Compound	Space group	Case	Theory	Remark	Result
α-magnesium pyrovanadate	P2_1/c, #14	N_O defect, Wyckoff 4e, x = 0.17, y = 0.13, z = 0.96	r2SCAN with HSE06 band edges	further charges may be stable	PL band width W(300 K) for electron capture by the 0 state 0.64 eV
Rb2Sb2Se3S	P1, #1	N_Se defect, position 1a, x/a = 0.8, y/b = 0.63, z/c = 0.46	r2SCAN+rVV10 with HSE06 band edges	further charges may be stable	number of unpaired electrons (q = 0) 1; number of unpaired electrons (q = -1) 0.00
Cs2CeCl6 (cesium hexachlorocerate(IV))	P-3m1, #164	(10-10) slab, outermost layer CsCl, subsurface 2 Cl, from the bulk band edges	r2SCAN+rVV10	-	ionization potential (IP) 6.8 eV
Na2PdP2O7	C2/c, #15	N_O defect, 4e site, x = 0, y = 0.53, z = 0.25, in the growth limit that most favours the defect	r2SCAN with HSE06 band edges	further charges may be stable	formation energy with the Fermi level at midgap 3.91 eV